Calculated properties

Within LDA on r2SCAN+rVV10 geometries, a free-standing (001) film of 6 cation layers cut from polar orthorhombic (Pca21) Hf0.5Zr0.5O2 (polar axis c, Hf and Zr in alternate planes, with 1 × (F⁻ added on the positive face and O replaced by F on the negative face) per 26 Å² cell) (remark: not checked against measurements; rough, as the bare film leaves this phase) is found to have an energy change ΔE on adding charges to the faces of the bare film by uptake of HF and loss of H2O (per pair, negative when favoured) of -1.855 eV.
Within LDA on r2SCAN+rVV10 geometries, a free-standing (001) film of 3 cation layers cut from polar orthorhombic (Pca21) ZrO2 (polar axis c, with 1 × (OH⁻ added on the positive face and H⁺ added on the negative face) per 27 Å² cell) (remark: not checked against measurements; the bare film is only metastable) is found to have a ΔE_rxn per pair of charges added to the faces (clean-slab reference, H2O consumed, exothermic if negative) of -3.577 eV.
Within PBEsol on r2SCAN+rVV10 geometries, a freestanding (100)-oriented HfO2 thin film 6 cation layers thick, cut from the ferroelectric orthorhombic Pca2_1 phase (bulk P along [001], HCl surface density of 2 per 25 Å² on each of the two faces) (remark: not checked against measurements; the bare film is only metastable) is found to have a total-energy change on adsorption per HCl added to the pristine slab (negative if stabilizing) of -1.314 eV.